DFT results

FeSrBa4Sb2O12 in I4/mmm, No. 139 (element: Sr) was studied in harmonic phonons in HSE06 (with PBEsol+U's Born charges), where its HSE06 most negative phonon frequency (0 if no imaginary modes) equals -115 cm⁻¹ and its maximum phonon frequency (HSE06) equals 837 cm⁻¹.